amorphous InGaZnO4 of low density (4.75 g/cm³), Zn atom (neighbours O at 1.90, 1.91, 1.97 and 1.98 Å; nearest metal Zn at 2.91 Å), defect-free, quenched sample 4 by LAK ΔSCF on r2SCAN geometries (remark: not checked against measurements; a learned potential made the glass) -> core-level Zn 2p binding-energy shift (relative to its element's mean in the defect-free film) -0.62 eV
model SiOCH: methylated a-SiO$_{2}$, 2.8 Si-CH$_{3}$ nm⁻², 1.4 OH nm⁻², reaction [C2H3O2]* + Hf(NMe2)4 → NMe2* + [C2H3O2]Hf(NMe2)3 (Hf(NMe2)4 = tetrakis(dimethylamido)hafnium) at a full inhibitor layer of acetic acid (bound by AcOH + OH* → C2H3O2* + H2O; 0.7 per nm²), 10 Pa gas pressure, 1.45 nm² cell by transition-state theory on HSE06-D3(BJ)//r2SCAN+rVV10 (remark: not checked against measurements; a higher saddle may lie on the way; an unconfirmed saddle; one patch of a glass that a learned potential made; the slab may have a lower form; with estimated vibrations) -> log10 of the rate constant of the reaction from the adsorbed state in s⁻¹ (250 °C) -2.7
H transfer from adsorbed SiH$_{3}$Cl to the Ni/Si-terminated NiSi(010) surface (unit cell with b < a < c) to give SiH$_{2}$Cl* and H* by rev-vdW-DF2 (remark: this method missed its lab check) -> activation barrier from the adsorbed reactant 0.11 eV, energy of the transition state relative to the gas-phase reactant -0.84 eV
Be-substituted wurtzite Al$_{0.75}$Sc$_{0.25}$N, 18.8% on cation sites, with 6.25% of N sites vacant to compensate, zero external stress, random alloy modelled by one Al$_{27}$Sc$_{12}$Be$_{9}$N$_{45}$ SQS by LDA (remark: the same calculation in r2SCAN+rVV10 missed its lab check) -> optical permittivity perpendicular to c 5.18, optical permittivity along c 5.50
reaction cyclo[C(C(C)(CH))CHCHC(CH2)CHCH]* → cyclo[C(CC)CHCHC(CH2)CHCH]* + CH* on Ru(0001) by rev-vdW-DF2 (remark: this method missed its lab check) -> activation barrier from the adsorbed reactant 0.91 eV
the gas-phase dissociative electron attachment e⁻ + 2-C4F8 → CF3CFCF⁻ + CF3, parent molecule: (E)-octafluoro-2-butene by B2GP-PLYP-D3(BJ)//ωB97X-D3(BJ) (remark: not checked against measurements) -> thermochemical threshold energy at 0 K 1.60 eV
titanium disilicide (space group Fddd), 0.2 at.% excess Si, axis setting a < b < c by PBEsol + transition-state theory with r2SCAN vibrations (remark: the same calculation in r2SCAN missed its lab check on diffusion in compounds; leaves out a mechanism that could be faster; a lower path may exist) -> Arrhenius activation energy at 300 °C of the net-transport (not tracer) diffusivity of Si (along c) 1.89 eV, log10 of the net-transport (not tracer) diffusivity of Si in cm²/s at 100 °C (along c) -28.2, log10 of the net-transport (not tracer) diffusivity of Si in cm²/s at 300 °C (along c) -19.3, log10 of the net-transport (not tracer) diffusivity of Si in cm²/s at 400 °C (along c) -16.9
gas-phase dissociative ionization e⁻ + AlH(iBu) → Al(iBu)⁺ + H + 2 e⁻ by r2SCAN-D4//ωB97X-D3(BJ) (remark: not checked against measurements) -> thermochemical threshold energy at 0 K 9.23 eV
gas-phase dissociative ionization e⁻ + YCl2(NHMe) → YCl(NHMe)⁺ + Cl + 2 e⁻ by r2SCAN-D4//ωB97X-D3(BJ) (remark: not checked against measurements) -> thermochemical threshold energy at 0 K 11.22 eV
clean Mo(110), ordered monolayer of the phosphonic acid C18H39O3P (R-PO(OH)2 → RPO3H* + ½ H2, R = octadecyl) by r2SCAN+rVV10 on rev-vdW-DF2 geometries (remark: this kind of calculation missed its lab check) -> packing density with the lowest energy per molecule (out of 3.58, 4.09 and 4.77) 4.77 molecules/nm²
oxygen vacancy in amorphous indium–gallium oxide (In:Ga atomic ratio 1:5), 180-atom model no. 2 by HSE06 + transition-state theory with r2SCAN prefactors (remark: a learned potential made the glass; not checked against measurements) -> log10 of the defect's diffusivity in cm²/s (charge +2, at 100 °C) -22.8, log10 of the defect's diffusivity in cm²/s (charge +2, at 200 °C) -18.4, log10 of the defect's diffusivity in cm²/s (charge +2, at 300 °C) -15.6, log10 of the defect's diffusivity in cm²/s (charge +2, at 400 °C) -13.6
W_6 on 2D hexagonal BN (monolayer), minimum-energy configuration found, non-reacted with the surface by r2SCAN+rVV10 (remark: this method missed its lab check) -> binding energy per atom against isolated adatoms (positive if bound) 4.18 eV, energy to detach one atom as an isolated adatom 5.79 eV, energy per atom relative to the bulk metal 3.83 eV, binding energy per atom against free atoms (positive if bound) 4.52 eV, energy to split into adsorbed clusters of 4 and 2 atoms 7.83 eV, energy to split into adsorbed clusters of 3 and 3 atoms 7.35 eV
rutile SnO2 (space group P42/mnm), Al on Sn's site, with the pure elements as reservoirs by HSE06 (remark: not checked against measurements) -> formation energy with Fermi level in mid gap -1.32 eV, most stable charge with Fermi level in mid gap -1 e, formation energy with Fermi level at valence band top (charge +2) -1.50 eV, formation energy with Fermi level at valence band top (charge +1) -1.23 eV, formation energy with Fermi level at valence band top (charge 0) -0.65 eV, formation energy with Fermi level at valence band top (charge -1) 0.11 eV
gas-phase dissociative ionization e⁻ + AlH2Ph → AlH2⁺ + Ph + 2 e⁻ by ωB97M-V//ωB97X-D3(BJ) (remark: not checked against measurements) -> thermochemical threshold energy at 0 K 11.02 eV
a-Al$_{2}$O$_{3}$ with a surface OH coverage of 7.2 per nm², reaction O-H* + GeH4 → O-GeH3* + H2, in-plane cell area 1.11 nm² by r2SCAN+rVV10 (remark: this method missed its lab check on barriers; a higher saddle may lie on the way; a lower path may exist; includes a surface proton's move; one patch of a glass that a learned potential made; other bonds change too; the slab has a lower form) -> activation barrier (from the adsorbed state) 1.67 eV
NiSi2 (space group Fm-3m), free-standing 0.62 nm thick (111) film, 6 atomic layers, both faces Si-terminated and cut 0.78 Å above the next Ni layer, with 8 O atoms/nm² adsorbed in an ordered layer on the top face by r2SCAN -> height of O above the film's highest atom 1.02 Å, shortest distance from adsorbed O to Si 1.59 Å
dimerized Si(100) (2×1) with a monolayer of Cl, one on each dimer atom, C atom (in C11H13Hf; bonded to H, 2 C and Hf; one of 10 alike) of reacted HfCp2Me2 (split into C11H13ClHf (with Cl from the slab, with no bond to the surface) and CH3 (on Si)), 0.85 nm⁻² coverage by HSE06 ΔSCF on r2SCAN+rVV10 geometries (remark: not checked against measurements; other products may be lower) -> core-level C 1s binding-energy shift (relative to C bonded to H, 2 C and Hf in gaseous HfCp2Me2) -0.43 eV
formation of the HOCH⁺/O⁻ ion pair in electron collisions with free HCOOH molecules, parent molecule: formic acid by PBE0-D3(BJ)//ωB97X-D3(BJ) (remark: not checked against measurements) -> thermochemical threshold energy at 0 K 14.95 eV
HfO$_{2}$/SiO$_{2}$ bilayer on Si(110), interface 3, the second interface of SiO2 with HfO2 by HSE06 (remark: one small model of the interface; this method missed its lab check) -> valence band offset (VBM of amorphous SiO2 less that of amorphous HfO2) -0.66 eV, conduction band offset (CBM of amorphous HfO2 less that of amorphous SiO2) -1.26 eV
Si$_{0.5}$Ge$_{0.5}$(100)-2×1 capped with one F per dimer atom, etch step (*Si)SiF3 + *Ge-F → *Si + *Ge + SiF4(g) (SiF4 leaving, with a neighbour's F; once the site has reacted with 2 F2), site with one Si initially bonded to three F (1.56, 1.59, 1.60 Å) and one Si (2.34 Å), cell area 1.22 nm² by transition-state theory on r2SCAN+rVV10 (remark: this method missed its lab check on barriers; one random arrangement of the alloy) -> log10 of the rate constant of crossing the barrier in s⁻¹ (25 °C) -0.1, log10 of the rate constant of crossing the barrier in s⁻¹ (250 °C) 5.6, log10 of the rate constant of crossing the barrier in s⁻¹ (600 °C) 8.6
clean Rh(111), C atom (bonded to H and 2 C, and to Rh of the surface) of intact adsorbed hexafluoroacetylacetone (enol), 1.01 nm⁻² coverage by r2SCAN on r2SCAN+rVV10 geometries -> Bader charge of C (ground state) -0.11 e, Bader charge of C (with the core hole, counting its charge) -1.14 e, adsorbate's gain of Bader electrons with the core hole (which overstates the charge transfer) 0.85
interstitial O at the Σ5 (210)[001] symmetric tilt grain boundary in CsCl-type NiAl, one solute atom per 0.73 nm² by RPBE (remark: not checked against measurements) -> Rice-Wang change in the work of separation per solute atom (negative if embrittling) (solute left where the cleavage finds it) -0.97 eV
antipolar orthorhombic (Pbca) ZrO2 with In on 3.12% of the cation sites and Nb on 3.12% of the cation sites, stress-free, one quasi-random Zr30InNbO64 cell by r2SCAN+rVV10 -> volume per cation site 33.58 Å³
gas-phase ligand exchange Ru(EtCp)(dmpd) + Al(CH3)3 → Ru(EtCp)(CH3) + Al(dmpd)(CH3)2, dmpd: 2,4-dimethylpentadienyl by r2SCAN-D4//ωB97X-D3(BJ) (remark: not checked against measurements) -> reaction enthalpy at 298 K 269.8 kJ/mol
wurtzite CdS (space group P63mc), interstitial Al by HSE06 (remark: a lower state may be missing; the guest may have taken a host atom's site; a charge may not be stable; this method missed its lab check on levels) -> zero phonon line (hole capture at charge +2) 1.58 eV, relaxation energy (hole capture at charge +2) 0.52 eV, mean phonon energy (hole capture at charge +2) 32 meV, classical barrier to nonradiative capture (hole capture at charge +2) 0.55 eV, emission peak if radiative (hole capture at charge +2) 1.07 eV, emission width at 300 K (hole capture at charge +2) 0.41 eV
S at the coincidence interface of Mo(110) with TiN(001), one solute atom per 0.84 nm², matched at 12:10 surface cells, rotated by 26.2°, TiN strained by -1.9% and -4.1% by PBEsol (remark: the same calculation in r2SCAN missed its lab check; an idealized interface, with no sites tried inside the TiN; the fracture surfaces are metastable) -> Rice-Wang change in the work of separation per solute atom (negative if embrittling) (solute on the Mo fracture surface) -1.26 eV
indium phosphide (space group F$\bar{4}$3m), (110) antiphase boundary, translated parallel to the fault from the ideal position, 2×10²⁰ valence-band holes per cm³ by PBEsol on r2SCAN geometries (remark: not checked against measurements) -> fault energy 358 mJ/m²
electron-induced dipolar dissociation (DD) of an isolated Ni(NH$_{3}$) molecule into [NH$_{3}$]⁺ and Ni⁻ by ωB97M-V//ωB97X-D3(BJ) (remark: not checked against measurements; a ground state's spin is unsure; spin-contaminated) -> thermochemical threshold energy at 0 K 9.77 eV
gaseous bis(dimethylamino)silane (SiH2(NMe2)2), Si atom (bonded to 2 H and 2 N), single molecule in vacuum by r2SCAN ΔSCF on r2SCAN+rVV10 geometries -> core-level Si 2p3/2 binding energy (from the vacuum level, calibrated to one measured line) 106.34 eV, core-level Si 2p3/2 binding-energy shift (relative to Si bonded to 4 H in gaseous SiH4) -0.76 eV, initial-state part of the Si 2p3/2 shift (relative to Si bonded to 4 H in gaseous SiH4) -0.26 eV, final-state (screening) part of the Si 2p3/2 shift (relative to Si bonded to 4 H in gaseous SiH4) -0.50 eV
oxidation of the Ge–H bond in the SiGe cluster model Ge(GeH$_{3}$)$_{2}$(SiH$_{3}$)–H by HO$_{2}$⁻ in water, 3 extra explicit waters, c(etchant) = 1 mol/L, oxidation in one step by B3LYP-D4/C-PCM (remark: this method missed its lab check; B3LYP-D4 and ωB97M-V disagree, so the saddle may be misplaced; ωB97M-V's barriers for Ge and SiGe are far above those from measured etch rates) -> Gibbs energy rise at 25 °C (between the two points that set ωB97M-V's barrier) 96.0 kJ/mol
electron-impact dissociative attachment of LaOCl gas forming LaO and Cl⁻ by CCSD(T)//ωB97X-D3(BJ) (remark: not checked against measurements) -> thermochemical threshold energy at 0 K 1.27 eV
a-HfO$_{2}$ with a surface OH coverage of 6.7 per nm², reaction [C4H9O3P]H* + Hf(NMe2)4 → [C4H9O3P]Hf(NMe2)3* + HNMe2 (Hf(NMe2)4 = tetrakis(dimethylamido)hafnium) at a full inhibitor layer of butylphosphonic acid (bound by BuPO3H2 + OH* → PC4H10O3* + H2O; 3.3 per nm²), less one molecule per cell,, 10 Pa gas pressure, 1.19 nm² cell by transition-state theory on optB88-vdW//r2SCAN+rVV10 (remark: not checked against measurements; from a constrained structure, not a true saddle; one patch of a glass that a learned potential made; the top may be a constrained point on the way into the layer; the true top may be higher; with estimated vibrations) -> log10 of the rate constant of the reaction from the adsorbed state in s⁻¹ (250 °C) 2.9